| Compound | System | Method | Remark | Result |
|---|---|---|---|---|
| monolayer PtS2 on a polar monolayer of α-In2Se3 | 2×2 on √3×√3 cells, rotated by 30°, the polar layer strained to fit, the polar layer's dipole towards PtS2, which lies on its fourfold side | rev-vdW-DF2 | not checked against measurements | valence band maximum relative to the vacuum above -5.514 eV; conduction band minimum relative to the vacuum above -4.807 eV |
| polar orthorhombic (Pca21) ZrO2 with Tm on 18.8% of the cation sites and compensating vacancies on 4.69% of the O sites | stress-free, one quasi-random Zr26Tm6O61 cell, single domain, axis 1 the long one and 3 along the polarization as counted from fluorite | PBEsol | not checked against measurements; the polar phase is strongly distorted | piezoelectric constant e31 0.84 C/m²; piezoelectric constant e32 -0.60 C/m²; piezoelectric constant e15 0.24 C/m²; piezoelectric constant e24 0.58 C/m² |
| O-vacancy defect in an a-In-Ga-O film composition of In:Ga = 2:1 (atomic) | 180-atom model no. 7, EF = E_CBM, chemical potential from ½O₂ | DD-PBE0 | a learned potential made the glass; not checked against measurements | formation energy at the most stable site (charge +2) 2.05 eV; formation energy at the most stable site (charge 0) 2.50 eV |
| gaseous Ru(acac)2(CO)2⁻ | doublet, anion of: bis(acetylacetonato)dicarbonylruthenium | ωB97X-D3(BJ) | - | zero-point energy 6.581 eV |
| a-In–Ga–Zn–O with cation ratio In:Ga:Zn = 1:3:6 | Ga atom (bonded to 4 O; 2.49 Å from the defect) at interstitial H (charge +1; as a hydroxyl; nearest metals Zn at 2.4 Å, Ga at 2.5 Å, Zn at 2.6 Å, Zn at 2.8 Å and Zn at 2.9 Å) | r2SCAN | not checked against measurements; a learned potential made the glass; without the cell's charged background, about 0.2 eV higher per unit of positive charge; with the core hole its sign may differ | initial-state Ga 1s binding-energy shift (relative to its element's mean in the defect-free film) 0.03 eV; initial-state Ga 1s binding-energy shift (relative to the same atom without the defect) 0.34 eV |
| hexagonal lanthanum sesquioxide | substitutional N impurity at the O site (NO), charge 0, spin 1/2, on the O site with 6 La at a mean 2.73 Å, about D3d symmetry, nucleus: La with 6 O at 2.35 to 2.73 Å and 1 N at 2.76 Å, 2.76 Å from the atom with the most spin, mean of 6 alike | DD-PBE0 on HSE06 geometries | the isotropic part lacks core polarization | isotropic ¹³⁹La hyperfine coupling a 3.95 MHz; axial ¹³⁹La hyperfine coupling b (A∥ = a + 2b) 9.68 MHz |
| L12 Al3Sc(111) / 7 atomic planes of N-terminated rock-salt TaN(111) / L12 Al3Sc(111) junction | stack listed bottom to top, 4:13:4 surface unit cells, maximum strain 2.1%, twist between close-packed rows of successive crystals 14° then 14°, leads aligned | RPBE | the same calculation in r2SCAN missed its lab check; an idealized interface | work of adhesion (between the TaN and the upper Al3Sc) 1.09 J/m² |
| gas-phase reaction HfCl4 + Si(O)(OSiH3)2 → Hf(OSiCl(OSiH3)2)Cl3 | second reactant: a molecular model of a silanone, which is an Si=O; surface modeled: silica | collision theory for hard spheres 5 Å across | not checked against measurements; no saddle was found, and the real rate may be far lower | log10 of an upper bound on the rate constant in cm³ molecule⁻¹ s⁻¹ (100 °C, high-pressure limit) -9.6; log10 of an upper bound on the rate constant in cm³ molecule⁻¹ s⁻¹ (200 °C, high-pressure limit) -9.6; log10 of an upper bound on the rate constant in cm³ molecule⁻¹ s⁻¹ (300 °C, high-pressure limit) -9.6; log10 of an upper bound on the rate constant in cm³ molecule⁻¹ s⁻¹ (400 °C, high-pressure limit) -9.5 |